Simulation summary

At the HSE06-D3(BJ)//r²SCAN+rVV10 level, the etch step *Al + *NH2 + HF(g) → *Al-F + NH3(g) (HF turning NH2 into NH3) on AlN(0001) (top-layer Al sites: 75% Al-NH2, 25% Al-NH3) (cell area 1.00 nm²) (remark: one edge is a state of the slab's back; the polar slab has an unscreened field; the saddle covers only a later part of the step) shows a calculated thin-slab band gap including surface states at the transition state of 3.17 eV.
According to HSE06-D3(BJ)//r²SCAN+rVV10, the etch step (*N)SnF3 + HF(g) + H2O(g) → *NH + H2O(g) + SnF4(g) (HF breaking the last Sn-N back bond, with H2O as the proton's relay; once the site has reacted with 2 HF; Sn in place of the reacting Si atom; the site also has a dative bond to *NH; the site also has a dative bond to *NH2) on β-Si3N4(0001) with 6.0 NH2 and 6.0 NH per nm² (1.50 nm² cell) has a calculated energy gap Eg of the thin slab with its surface states prior to the reaction of 4.84 eV, a slab valence band maximum (VBM) including surface states, relative to vacuum, before reaction of -5.92 eV, an E_LUMO (slab, before reaction, vs. vacuum) of -1.08 eV, a calculated gap between the highest occupied and lowest unoccupied levels of the thin slab, surface states included, after the step and loss of any gaseous product of 4.35 eV, an E_HOMO − E_vac of the slab (after the step, any gaseous product desorbed) of -5.14 eV and a lowest unoccupied orbital energy ε_LUMO of the slab relative to E_vac (post-step, any volatile product removed) of -0.79 eV.
According to HSE06-D3(BJ)//r²SCAN+rVV10, the reaction O-TaCl4* + H → O-TaCl3* + HCl (ligand's removal by a hydrogen atom; following O-H* + TaCl5 → O-TaCl4* + HCl; the grafted Ta is bonded to one O and one OH of the surface) on OH-terminated α-cristobalite SiO2(101) with 4.9 OH nm⁻² as single silanols (cell area 1.63 nm²) has a calculated initial band gap Eg of the thin slab with its surface states of 4.24 eV, a highest occupied orbital energy E_HOMO of the unreacted slab (vacuum level at zero) of -8.59 eV, a pre-reaction slab LUMO (vs. vacuum) of -4.35 eV, a calculated band gap of the thin slab at the transition state (surface states included) of 2.73 eV, a calculated E_gap (thin slab, incl. surface states, after reaction, any gas product removed) of 2.21 eV and an energy of the slab's highest occupied state with respect to vacuum after reaction and desorption of any gaseous byproduct of -5.36 eV.
According to HSE06-D3(BJ)//r²SCAN+rVV10, the etch step (*C)3SiH + O(g) → (*C)3Si• + OH(g) (O• taking H) on 4H-SiC(0001) slab whose top-layer Si atoms are each capped with a single H (cell area 0.98 nm²) (remark: on the hexagonally stacked one of this polytype's two terraces) has a calculated energy gap Eg of the thin slab with its surface states prior to the reaction of 3.44 eV, a slab valence band maximum (VBM) including surface states, relative to vacuum, before reaction of -6.51 eV and an E_LUMO (slab, before reaction, vs. vacuum) of -3.07 eV.